## ordered HfSb0.25As0.5P0.25 in P-6m2, (11-20) face, 3.8 Å thick layer
r2SCAN results
γ_surf: 1.0 J m-2

## IrRhZnGa in F-43m, (110) surface, 6.3 Å film
rev-vdW-DF2 results
work function φ: 5.1 eV

## Mg1 Rh5 Zr4 in P4/mmm
HSE06 results
theoretical band-gap energy: 0.0 eV

## Al3B5N5P3 in Cm, sheet, 2 layers
rVV10 results
cleavage energy Ecl: 0.5 J m-2

## V4SiSe8 in F-43m, (001) surface, 5.0 Å film
PBEsol results
work function φ: 4.7 eV

## Ru1 V1, thin (110)-oriented layer, ~8 Å thick, outermost Ru replaced by Fe
PBEsol results
remark: doubtful
electronic density of states near the Fermi level (within about 0.2 eV): 1.033 states/eV per atom
spin polarisation in the vicinity of the Fermi level: 21.68 %
maximum local spin moment: 1.033 μ_B

## ordered Cd0.6Hg0.4Se0.4Te0.6 in Cm
PBEsol results
lowest ω_opt(Γ) (< 0 if imaginary): 22.88 1/cm

## Nb6 Pd1 V1 in I4/mmm, (100) face, 9.1 Å thick layer
r2SCAN+SOC results
electronic density of states near the Fermi level (within about 0.2 eV): 1.031 states/eV per atom

## Fe1 Ni2 in P-62m
PBEsol results
transverse sound velocity vt of the polycrystalline aggregate: 2.990 km/s
Debye temperature from elastic constants: 452.8 K

## ScRhNiZn in F-43m, Fe substituting for Ni, 1 in 8
PBEsol results
energy of substitution: 0.9 eV

## Ga2 Rh2 Sr1 in P4/nmm, (100) face, 4.3 Å thick layer
PBEsol results
γ_surf: 1.1 J m-2

## Al2 Co2 Hf1 Ir2 Mn1 in P-4m2, neutral hafnium vacancy, supercell size: 32 atoms, reference: pure elements
N12 results
remark: doubtful: it includes the strain energy of another functional's geometry
defect formation energy: 5.2 eV

## Au1 Hf4 Ir1 in P4/mmm, (110) face, 4.6 Å thick layer
PBEsol results
theoretical band-gap energy: 0.0 eV

## Sn4S3Se4Te in Pm, neutral Sn vacancy (next to 4 S and 2 Se), 24-atom cell, from the pure elements
rVV10 results
defect formation energy: 3.0 eV

## N1 Sc1 Sn1 Ti1 in P6_3mc, (11-20) face, 7.9 Å thick layer
GAM results
work function φ: 3.3 eV

## ordered In0.25Al0.75P in R3m, neutral phosphorus vacancy (site 1 of 4), 32 atoms per supercell
r2SCAN results
mean radial shift ⟨Δr⟩ of the defect's first neighbours (negative if inward): -0.175 Å
largest displacement magnitude among host-lattice atoms: 0.307 Å

## Mg3 O8 V2 in R-3m, (0001) face, 13.7 Å thick layer
LDA+U results
valence band maximum below the vacuum level: 7.1 eV

## Ag3 Se4 Te1 in Pmn2_1, (110) face, 11.0 Å thick layer
mBEEF results
CBM depth below vacuum: 5.3 eV

## Na2 Nb1 O4 Tl1 in I-42m, (100) face, 5.9 Å thick layer
HSE06 results
CBM depth below vacuum: 2.9 eV

## Li2 Pb1 S2 Se2 Sn1 in C2, neutral sulfur vacancy, supercell size: 32 atoms, reference: pure elements
BEEF-vdW results
remark: doubtful: it includes the strain energy of another functional's geometry
defect formation energy: 1.4 eV

## Cu1 Mg1 Sb1 in Cmc2_1, antimony-site selenium, 1-in-8 replacement
PBEsol results
electronic density of states near the Fermi level (within about 0.4 eV): 0.209 states/eV per atom

## cubic CaZrF6, (001) face, 12.8 Å thick layer
PBEsol results
CBM depth below vacuum: 2.8 eV

## ordered AlAs0.75Sb0.25 in I2_12_12_1, antimony-site sulfur, 1-in-4 replacement
PBEsol results
remark: doubtful
total spin moment per cell: 0.333 μ_B
maximum local spin moment: 0.021 μ_B

## C4 Sc2 Ta3 in C2/m, (001) face, 20.6 Å thick layer
r2SCAN results
mean NN distance: 2.175 Å
geometric slab thickness excluding atomic radii: 19.08 Å
separation of the closest pair of atoms: 2.118 Å